potassium cerium yttrium selenide K3CeY2Se6 [C2/m]
functional: r2SCAN+rVV10
K root mean square displacement (1D RMSD) at 298 K: 0.127 angstrom
Ce root mean square displacement (1D RMSD) at 298 K: 0.093 angstrom
Y root mean square displacement (1D RMSD) at 298 K: 0.094 angstrom
Se root mean square displacement (1D RMSD) at 298 K: 0.098 angstrom

zirconium silicide Zr3Si [P42/n]
functional: r2SCAN
Zr root mean square displacement (1D RMSD) at 298 K: 0.075 angstrom
Si root mean square displacement (1D RMSD) at 298 K: 0.074 angstrom

ordered Hf0.5Zr0.5O2 [I41md]
functional: r2SCAN
Hf root mean square displacement (1D RMSD) at 298 K: 0.068 angstrom
Zr root mean square displacement (1D RMSD) at 298 K: 0.067 angstrom
O root mean square displacement (1D RMSD) at 298 K: 0.085 angstrom

B1 In1 S2 [R-3m]
functional: r2SCAN
In root mean square displacement (1D RMSD) at 298 K: 0.196 angstrom
B root mean square displacement (1D RMSD) at 298 K: 0.120 angstrom
S root mean square displacement (1D RMSD) at 298 K: 0.125 angstrom

ZnGeO3 [Pnma]
functional: r2SCAN
Zn root mean square displacement (1D RMSD) at 298 K: 0.078 angstrom
Ge root mean square displacement (1D RMSD) at 298 K: 0.053 angstrom
O root mean square displacement (1D RMSD) at 298 K: 0.072 angstrom

palladium vanadium sulfide Pd3V2S8 [P-3m1]
functional: r2SCAN+rVV10
Pd root mean square displacement (1D RMSD) at 298 K: 0.124 angstrom
V root mean square displacement (1D RMSD) at 298 K: 0.122 angstrom
S root mean square displacement (1D RMSD) at 298 K: 0.137 angstrom

boron iodide [P63/m]
functional: r2SCAN+rVV10
B root mean square displacement (1D RMSD) at 298 K: 0.174 angstrom
I root mean square displacement (1D RMSD) at 298 K: 0.204 angstrom

double perovskite La2MgHfO6
functional: r2SCAN
La root mean square displacement (1D RMSD) at 298 K: 0.073 angstrom
Mg root mean square displacement (1D RMSD) at 298 K: 0.070 angstrom
Hf root mean square displacement (1D RMSD) at 298 K: 0.058 angstrom
O root mean square displacement (1D RMSD) at 298 K: 0.084 angstrom